Task: estimate the r2SCAN+D3(BJ)+SOC result for Mo_Sc in AlB2-type ScB2 in #191 (1 in 18) (remark: doubtful: it includes the strain energy of another functional's geometry).
Answer: substitution energy 0.3 eV

Q: What does HSE06 give for Ge_Ga in Zn2GaNO2 in #36 (1 in 6)?
A: The calculated widest gap near the Fermi level is 2.365 eV and the calculated gap between filled and empty levels is 0.000 eV.

Task: estimate the PBEsol result for Ta4FeCo (100) in #97 (6.0 Å film).
Answer: work function 3.7 eV

Q: What does rVV10 give for Ta4MoSSe9 in #8?
A: The density of states within about 0.4 eV of the Fermi level is 0.569 states/eV per atom.

Task: estimate the SCAN+rVV10 result for Bi5SbSe3Te6 in #8 (remark: doubtful: it includes the strain energy of another functional's geometry).
Answer: energy of formation -0.2 eV/atom

Q: What does r2SCAN give for neutral V_In in Sc2InS4 in #141 (28-atom cell)?
A: The mean outward shift of the defect site's first shell of neighbours is 0.004 Å and the largest shift of a host atom is 0.135 Å.

Task: estimate the HSE06 result for Fe2Ni5 in #15.
Answer: density of states within about 0.4 eV of the Fermi level 0.279 states/eV per atom, spin polarisation near the Fermi level -24.33 % and largest spin moment on one atom 3.371 μB

Q: What does HSE06 give for Zn_Mn in Sr3MnN3 in #63 (1 in 4)?
A: The calculated widest gap near the Fermi level is 1.120 eV, the calculated gap between filled and empty levels is 1.120 eV, the net spin moment of the cell is 3 μB and the largest spin moment on one atom is 1.873 μB.

Q: What does PBEsol give for MnFe2Co3 in P4/mmm?
A: The volume is 11 Å³/atom.

Task: estimate the PET-MAD-S 1.6 (machine-learned potential) result for Zr2Ge (101) in #140 (10.4 Å film).
Answer: surface energy 1.8 J/m2

Q: What does MACE-MPA-0 (machine-learned potential) give for neutral Au_In in Ti2Pd2Au2InAl in #115 (32-atom cell, from the pure elements)?
A: The defect formation energy is 0.2 eV.

Task: estimate the r2SCAN result for Cr5Al (100) in #65 (8.2 Å film) (remark: doubtful).
Answer: surface energy 2.4 J/m2